Q: What does transition-state theory on HSE06-D3(BJ)//r2SCAN+rVV10 give for the reaction Ga(CH3)2* + H* → GaCH3* + CH4(g) (elimination from an adsorbed fragment; the group's CH3 leaves with the other site's H) at the two atoms of one dimer (Ge-Ga(CH3)2 and Ge-H) on 2×1-reconstructed Ge(001), otherwise H-terminated (surface cell area 2.56 nm²) (remark: not checked against measurements)?
A: The log10(k/s⁻¹) at 300 °C is -3.1, the log10(k/s⁻¹) at 400 °C is -0.8 and the log10(k/s⁻¹) at 500 °C is 0.9.

Task: estimate the transition-state theory on rev-vdW-DF2//r2SCAN+rVV10 result for the reaction PHC(CH3)3* → PH2* + CH2C(CH3)2(g) (β-hydride elimination; the group's β H atom goes to the P atom that bore the alkyl) at the two atoms of one dimer (Si-PHC(CH3)3 and Si-H) on 2×1-reconstructed Si(001), otherwise H-terminated (surface cell area 2.36 nm²) (remark: not checked against measurements; a lower path may exist; a structure isn't fully relaxed).
Answer: log10(k/s⁻¹) at 400 °C -1.7, log10(k/s⁻¹) at 600 °C 2.0, log10(k/s⁻¹) at 800 °C 4.4 and log10(k/s⁻¹) at 1000 °C 6.0

Task: estimate the transition-state theory on HSE06-D3(BJ)//r2SCAN+rVV10 with a ωB97M-V cluster correction result for the etch step (*O)3Si(OSi(CH3)3) + HF(g) + HF(g) → (*O)3SiF + HF(g) + Si(CH3)3(OH)(g) (HF replacing OSi(CH3)3, with a second HF as the proton's relay) on TMS-functionalized amorphous SiO2 with 2.1 O-TMS groups/nm² and 2.1 OH groups/nm² (initial coordination shell of the reacting Si: 4 O at 1.59, 1.61, 1.65 and 1.65 Å, scissile bond 1.59 Å, supercell area 1.45 nm²) (remark: r2SCAN+rVV10 missed its lab check on barriers; one patch of a glass that a learned potential made; one site of one small amorphous model; the products lie above the transition state).
Answer: log10(k/s⁻¹) for barrier crossing from the adsorbed state at 25 °C -4.8, log10(k/s⁻¹) for barrier crossing from the adsorbed state at 250 °C 2.2 and log10(k/s⁻¹) for barrier crossing from the adsorbed state at 600 °C 5.9

Q: What does transition-state theory on HSE06-D3(BJ)//r2SCAN+rVV10 with a ωB97M-V cluster correction give for the reaction SnH3* + H* → SnH2* + H2(g) (elimination from an adsorbed fragment; the group's H leaves with the other site's H) at two bonded surface atoms (Ge-SnH3 and Ge-H) on otherwise H-covered Si(110) (1.25 nm² cell) (remark: not checked against measurements)?
A: The log10 of the barrier-crossing rate constant (k in s⁻¹) at 400 °C is -0.8, the log10 of the barrier-crossing rate constant (k in s⁻¹) at 600 °C is 2.4, the log10 of the barrier-crossing rate constant (k in s⁻¹) at 800 °C is 4.4 and the log10 of the barrier-crossing rate constant (k in s⁻¹) at 1000 °C is 5.8.

Task: estimate the transition-state theory on r2SCAN+rVV10 result for the reaction N-GaEt2* + NH3 + NH3 → N-GaEt(NH2)* + C2H6 + NH3 (co-reactant's ligand exchange; following N-H* + GaEt3 → N-GaEt2* + C2H6; the grafted Ga is bonded to one N and one NH2 of the surface) on β-Si3N4(0001) surface with 6.0 NH2/nm² and 6.0 NH/nm² (1.50 nm² surface cell) (remark: this method missed its lab check on barriers).
Answer: log10(k/s⁻¹) from the adsorbed state at 100 °C -11.4, log10(k/s⁻¹) from the adsorbed state at 200 °C -6.7, log10(k/s⁻¹) from the adsorbed state at 300 °C -3.7 and log10(k/s⁻¹) from the adsorbed state at 400 °C -1.6